First-principles data

C4H3BrN2 (#14), at 2 GPa; DD-PBE0; calculated smallest valence-to-conduction band gap at the same k-point: 5.467 eV
intermetallic Sc4CoCu3 (#123); AM05; calculated band-gap energy: 0.00 eV
MgAsP (Pna21); DFT-HSE06; lattice parameter a: 10.10 Å; b-axis lattice constant: 5.489 Å; length of lattice vector c: 5.410 Å; theoretical density: 2.883 g/cm³; nearest-neighbor distance averaged over all atoms: 2.373 Å
MgCd2Hg2Se5 (magnesium cadmium mercury selenide) (#20); DFT-HSE06; atomic volume: 28.6 Å³ per atom